r2SCAN gives a vacant W site adjacent to Cl at the Se position in 2H-tungsten(IV) selenide (2H polytype, at the measured lattice, charge 0, C1 but nearly Cs symmetry, atom: the defect's Cl, with 2 W as neighbours) (remark: the ground state's spin is unsure) a bond angle W-Cl-W of 82 degrees.